## single Br atom on free-standing monolayer 1H-WSe2 with two Se vacancies, one per face, as close together as possible, at the transition state for passing through
r2SCAN+rVV10 results
remark: bonds of the sheet break open; new bonds form within the sheet; an electronic state is unsure
out-of-plane distance from the sheet's midplane: 0.01 Å
Bader effective charge of Br: -0.55 e
Br magnetic moment integrated in the PAW sphere: 0.01 Bohr magnetons
distance d(Br–W) from the guest Br to the sheet's closest W: 2.48 Å
maximal single-atom displacement in the host sheet: 1.70 Å
sheet deformation energy: 3.92 eV

## Ga adatom on free-standing graphene with a F-passivated six-atom pore (one ring missing), one F on each of the 6 rim atoms, at the transition state for passing through
r2SCAN+rVV10 results
out-of-plane distance from the centre plane of the sheet: 2.24 Å
Q_B(Ga): 0.75 e
site-projected moment of Ga (Hirshfeld scheme): 0.04 Bohr magnetons
N↑ − N↓: 1 Bohr magnetons
minimum Ga–F distance: 2.05 Å
deformation energy of the sheet: 1.13 eV

## one Ta atom adsorbed on 4% biaxially tensile-strained free-standing pristine monolayer h-BN, where it lands
r2SCAN+rVV10 results
remark: this method missed its lab check
out-of-plane distance from the centre plane of the sheet: 1.86 Å

## lone Cs adatom on a suspended h-BN sheet, one layer thick, with a tetravacancy of one N and its three neighbours, its 6 edge atoms each saturated with one H, at the transition state for passing through
r2SCAN+rVV10 results
out-of-plane distance from the centre plane of the sheet: 0.60 Å
Q_B(Cs): 0.38 e
site-projected moment of Cs (Hirshfeld scheme): 0.46 Bohr magnetons
N↑ − N↓: 1 Bohr magnetons
minimum Cs–H distance: 2.55 Å
minimum Cs–N distance: 2.89 Å

## one Au adatom on unsupported graphene with a four-atom hole (a C and its three first neighbours) whose 6 dangling bonds are each passivated by one H, at its deepest site
r2SCAN+rVV10 results
out-of-plane distance from the centre plane of the sheet: 2.32 Å
Q_B(Au): -0.07 e
site-projected moment of Au (Hirshfeld scheme): 0.10 Bohr magnetons
N↑ − N↓: 1 Bohr magnetons
minimum Au–C distance: 2.09 Å

## one Si atom on free-standing monolayer h-BN with a mono-H-terminated tetravacancy (one N and its three neighbours removed, 6 terminated rim atoms), where it lands
r2SCAN+rVV10 results
out-of-plane distance from the sheet's midplane: 2.29 Å
Bader effective charge of Si: 0.08 e
Si magnetic moment integrated in the PAW sphere: 0.51 Bohr magnetons
distance d(Si–N) from the guest Si to the sheet's closest N: 2.11 Å
maximal single-atom displacement in the host sheet: 0.59 Å
total m_spin: 2 Bohr magnetons

## single F atom on a pristine freestanding hexagonal SiO2 bilayer, where it lands
r2SCAN+rVV10 results
remark: bonds of the sheet break open
out-of-plane distance from the sheet's midplane: 4.30 Å
Bader effective charge of F: -0.84 e
F magnetic moment integrated in the PAW sphere: 0.00 Bohr magnetons
distance d(F–Si) from the guest F to the sheet's closest Si: 1.58 Å
maximal single-atom displacement in the host sheet: 1.11 Å

## one Sr atom on free-standing monolayer 1H-WS2 with two neighbouring empty S columns, where it lands
r2SCAN+rVV10 results
remark: this method missed its lab check
out-of-plane distance from the centre plane of the sheet: 2.78 Å

## one Fe atom on free-standing monolayer 1H-MoSe2 with a vacancy of one Mo and all its six Se neighbours, at its deepest site
r2SCAN+rVV10 results
remark: a lower state that displaces an atom of the sheet isn't counted
out-of-plane distance from the centre plane of the sheet: 0.00 Å
Q_B(Fe): 0.46 e
site-projected moment of Fe (Hirshfeld scheme): 3.22 Bohr magnetons
N↑ − N↓: 4 Bohr magnetons
minimum Fe–Se distance: 2.44 Å
minimum Fe–Mo distance: 2.69 Å

## Zn adatom on a free-standing 1H-MoTe2 monolayer with a V_Te2 column vacancy (top and bottom Te of the same column missing), at its deepest site
r2SCAN+rVV10 results
remark: at its deepest site the atom has taken the place of one Mo, which it pushed off
out-of-plane distance from the centre plane of the sheet: 0.04 Å
Q_B(Zn): 0.13 e
site-projected moment of Zn (Hirshfeld scheme): 0.00 Bohr magnetons
N↑ − N↓: 0.0 Bohr magnetons
minimum Zn–Mo distance: 2.66 Å

## one S atom on a free-standing graphene sheet with the six carbons of one ring removed, where it lands
r2SCAN+rVV10 results
out-of-plane distance from the sheet's midplane: 0.00 Å
Bader effective charge of S: 0.24 e
S magnetic moment integrated in the PAW sphere: 0.00 Bohr magnetons
distance d(S–C) from the guest S to the sheet's closest C: 1.78 Å
maximal single-atom displacement in the host sheet: 0.17 Å
total m_spin: 0.00 Bohr magnetons

## one V atom on free-standing monolayer 1H-MoS2 with Nb in place of one Mo, where it lands
r2SCAN+rVV10 results
remark: this method missed its lab check
out-of-plane distance from the centre plane of the sheet: 2.96 Å